Computed values

Compound & Space group & Case & Method & Calculated Eg [eV] & observed \\
\hline
Al5P2As2Sb & I-4m2 & - & HSE06 hybrid DFT & 1.59 & - \\
InNbTi₂ & Fm3̄m & - & HSE06 hybrid DFT & 0.00 & - \\
MgAs₂ & I4₁22 & - & DFT-LDA & 0.72 & - \\
Cu₄SSeTe₂ & P3m1 & biaxially strained by +3% in the (101̄0) plane, cell otherwise fixed & optB88-vdW & 0.00 & - \\
ReBa₂KO₆ & Fm3̄m & - & HSE06 hybrid DFT & 3.17 & - \\
In3AlP3As & Amm2 & -1.2% biaxial strain in the (010) plane & HSE06 hybrid DFT & 1.64 & - \\
Ga₅PAs₃Sb & Imm2 & - & optPBE-vdW & 0.00 & - \\
Pd₃Pt & Cmmm & - & r2SCAN meta-GGA & 0.00 & - \\
Ga₂In₂P₂SbAs & P2 & - & HSE06 hybrid DFT & 0.60 & - \\
Cd₃BeS₄ & P4̄3m & +1% equibiaxial strain in (001) & HSE06 hybrid DFT & 2.73 & - \\
Cu₂ScSi₂ & Fmmm & - & HSE06 hybrid DFT & 0.00 & - \\
TiSiC₂ & P3m1 & -1% strain applied along the [0001] axis & OFR2 & 1.14 & - \\
wurtzite CdSe & P63mc & - & TPSSh & 1.40 & band gap 1.74 eV (α, 298 K) \\
GaAl5N6 & P3m1 & -2% uniaxial strain along [0001] & HSE06 hybrid DFT & 4.18 & - \\
ScAlN2 & P3m1 & +2% biaxial strain in the (11-20) plane, other dimensions held & r2SCAN meta-GGA & 3.47 & - \\
Zn₂AuTi₃ & P4mm & - & HSE06 hybrid DFT & 0.00 & - \\